Au2BiIn2Sn (space group R3m), neutral indium on the gold site (In_Au) (next to 1 Bi, 6 In and 1 Sn), 24-atom cell, from the pure elements / DFT-HSE06 (remark: doubtful: it includes the strain energy of another functional's geometry) / formation energy: 1.2 eV
Ti5Mo3Al4N4 (space group P3m1), Ga substituting for Al (site 3 of 4), 8.33% Ga / DFT-r2SCAN / density of states within about 0.4 eV of the Fermi level: 0.520 states/eV per atom
N2Nb3 (space group R-3c) / DFT (LDA) (remark: doubtful: it includes the strain energy of another functional's geometry) / formation energy: -1.5 eV/atom
SbSiTi(100) surface (space group P4/nmm), 7.2 Å film / DFT-r2SCAN / surface energy: 1.4 J/m2
Y5RhPd4 (space group P4/mmm), (101) surface, 10.1 Å film / DFT-PBEsol / surface energy: 1.5 J/m2
NbO6Pb2Ti (space group P4/mmm) / HSE12 / density of states within about 0.4 eV of the Fermi level: 0.213 states/eV per atom
Cd4HgS3Se2 (space group R3m) / PET-MAD-S 1.6 (machine-learned potential) / elastic constant C44: 12.24 GPa / Poisson's ratio (Hill average): 0.377 / longitudinal speed of sound in a polycrystal: 3.611 km/s / transverse speed of sound in a polycrystal: 1.607 km/s / elastic Debye temperature: 180.3 K
barium manganese fluoride (BaMnF4) (space group Cmc2_1), (010)-oriented surface, 15.1 Å film / r2SCAN+rVV10 (remark: not the ground state; doubtful: it includes the strain energy of another functional's geometry) / surface energy: 0.5 J/m2
CoNi3Pt2 (space group Cm) / DFT-HSE06 (remark: doubtful: it includes the strain energy of another functional's geometry) / formation energy: -0.4 eV/atom
Bi2F8Ni (space group C2/m) / r2SCAN+rVV10 (remark: not the ground state) / largest spin moment on one atom: 1.766 μB
HfMgSc2(110) surface (space group P4/mmm), 6.8 Å film / DFT-r2SCAN / surface energy: 1.3 J/m2
Al2SSi (space group I-42d) / SCAN+rVV10 (remark: doubtful: it includes the strain energy of another functional's geometry) / formation energy: -0.5 eV/atom
MoPd3 (space group I4/mmm) / SevenNet-0 (machine-learned potential) (remark: without LO-TO splitting) / highest zone-center phonon frequency: 176 cm-1
NbTi2Zn3(110) surface (space group P4/mmm), 6.0 Å film / r2SCAN+D3(BJ) / surface energy: 2.4 J/m2
In3La3Zn8 (space group C2/m), gallium-for-indium substitution (Ga_In) (8-fold site), 1 in 6 / DFT (LDA) / density of states within about 0.4 eV of the Fermi level: 0.519 states/eV per atom
BiBrMgS2, thin film exposing the (100) face, about 13 Å thick (on the ordered crystal's own axes) / DFT-PBEsol / ionization energy: 5.2 eV
Pd3Se2 (space group R3), Br substituting for Se, 1 in 14 / DFT-r2SCAN / density of states within about 0.4 eV of the Fermi level: 0.402 states/eV per atom
Au2RhSc(100) surface (space group I4/mmm), 9.7 Å film / DFT-HSE06 / theoretical band gap: 0.0 eV
AuPdSn2Sr(100) surface (space group P4/nmm), 9.3 Å film / rMS-RPBEl / theoretical band gap: 0.0 eV
F7Na2NiV (space group Imma), neutral vanadium monovacancy (v_V), 44-atom cell, from the pure elements / DFT-PBEsol (remark: not the ground state; doubtful: two programs disagree under PBEsol) / formation energy: 5.7 eV
In2Mg7(11-20) surface (space group P-31m), 11.0 Å film / r2SCAN+D4 (remark: doubtful) / density of states within about 0.2 eV of the Fermi level: 0.415 states/eV per atom
PdPt3S4 (space group P42/m), As substituting for S, 1 in 16 / DFT-HSE06 (remark: doubtful: it includes the strain energy of another functional's geometry) / substitution energy: 1.4 eV
GeSb4SnTe8 (space group Pm), neutral tellurium monovacancy (V_Te) (site 2 of 8), 28-atom cell / HSE06+D3(BJ) / theoretical gap between filled and empty levels: 0.198 eV
AuNi3O (space group Pm-3m), neutral nickel on the gold site (Ni_Au), 35-atom cell / DFT-r2SCAN / mean outward shift of the defect site's first shell of neighbours: -0.065 Å / largest shift of a host atom: 0.087 Å
Ba3O7Ta2 (space group I4/mmm), neutral carbon interstitial defect (C_i), 24-atom cell / DFT-HSE06 / density of states within about 0.4 eV of the Fermi level: 0.165 states/eV per atom
Cu6O8Sc (space group Fm-3m), neutral copper monovacancy (V_Cu), 30-atom cell / DFT-r2SCAN / density of states within about 0.4 eV of the Fermi level: 0.410 states/eV per atom
Sb3Se2 (space group R-3m), sulfur-for-selenium substitution (S_Se), 1 in 14 / HISS / density of states within about 0.4 eV of the Fermi level: 0.429 states/eV per atom
CuNiSi2Y (space group I-4m2), neutral copper interstitial (Cu_i), 25-atom cell / DFT-r2SCAN / density of states within about 0.4 eV of the Fermi level: 0.356 states/eV per atom
O4TaV (space group C2/m) / M11 / theoretical widest gap near the Fermi level: 9.603 eV / theoretical gap between filled and empty levels: 9.603 eV / largest spin moment on one atom: 1.844 μB
Ni3Pt(100) surface (space group I4/mmm), 9.0 Å film / r2SCAN+rVV10 / net magnetic moment: 0.7 μB/atom
LiCuAg2ZrSe4 (space group P-42m) / LAK (remark: doubtful: it includes the strain energy of another functional's geometry) / energy of mixing from LiAg3ZrSe4 and LiCu3ZrSe4 in the P-43m structure: -11.18 meV/atom
InSc7 (space group Fm-3m) / r2SCAN-L (remark: doubtful: the average over energy may be far from the value at the Fermi level itself, and can even change the other way) / density of states within about 0.4 eV of the Fermi level: 1.539 states/eV per atom